## Al2Pd8Sc in Immm, #71
r²SCAN results
stiffness coefficient c11: 225 GPa
stiffness coefficient c12: 131 GPa
stiffness coefficient c13: 130 GPa
stiffness coefficient c22: 213 GPa
stiffness coefficient c23: 129 GPa
stiffness coefficient c33: 197 GPa

## Mg4TaPt5 in P4/mmm
r²SCAN results
stiffness coefficient c11: 268 GPa
stiffness coefficient c12: 71.0 GPa
stiffness coefficient c13: 124 GPa
stiffness coefficient c33: 193 GPa
stiffness coefficient c44: 94.7 GPa
stiffness coefficient c66: 60.9 GPa

## Li2O in Pnma, #62
r²SCAN results
stiffness coefficient c11: 203 GPa
stiffness coefficient c12: 25.5 GPa
stiffness coefficient c13: 45.1 GPa
stiffness coefficient c22: 171 GPa
stiffness coefficient c23: 29.6 GPa
stiffness coefficient c33: 153 GPa

## YAs3O9 in Cc
r²SCAN results
stiffness coefficient c44: 24.6 GPa
stiffness coefficient c55: 18.3 GPa
stiffness coefficient c66: 28.5 GPa
stiffness coefficient c15: -10.8 GPa
stiffness coefficient c25: -1.3 GPa
stiffness coefficient c35: -2.9 GPa

## FNaO4SZn in C2/c, #15
r²SCAN results
stiffness coefficient c46: 4.1 GPa

## As3Cr2 in C2/m, #12
r²SCAN results
stiffness coefficient c44: 59.1 GPa
stiffness coefficient c55: 63.2 GPa
stiffness coefficient c66: 80.6 GPa
stiffness coefficient c15: 26.7 GPa
stiffness coefficient c25: -20.8 GPa
stiffness coefficient c35: 1.1 GPa

## PbO2 in I41/amd
r²SCAN results
stiffness coefficient c11: 190 GPa
stiffness coefficient c12: 50.6 GPa
stiffness coefficient c13: 96.4 GPa
stiffness coefficient c33: 142 GPa
stiffness coefficient c44: 16.6 GPa
stiffness coefficient c66: 21.4 GPa

## Rh3ScTi2 in P4/mmm, #123
r²SCAN results
stiffness coefficient c11: 256 GPa
stiffness coefficient c12: 119 GPa
stiffness coefficient c13: 138 GPa
stiffness coefficient c33: 207 GPa
stiffness coefficient c44: 56.5 GPa
stiffness coefficient c66: 49.7 GPa

## MgNi2O4 in Cm, #8
r²SCAN+U results
stiffness coefficient c44: 44.9 GPa
stiffness coefficient c55: 62.6 GPa
stiffness coefficient c66: 79.2 GPa
stiffness coefficient c15: -17.5 GPa
stiffness coefficient c25: 30.3 GPa
stiffness coefficient c35: 12.0 GPa

## Gd2Ge2O7 in P1, #1
r²SCAN results
stiffness coefficient c45: -8.6 GPa
stiffness coefficient c46: -5.9 GPa
stiffness coefficient c56: -5.5 GPa

## HfS5Y2 in Pnma, #62
r²SCAN results
stiffness coefficient c44: 54.1 GPa
stiffness coefficient c55: 52.7 GPa
stiffness coefficient c66: 51.1 GPa

## Bi2O2Se3Sr2 in C2/m, #12
r²SCAN results
stiffness coefficient c46: -1.2 GPa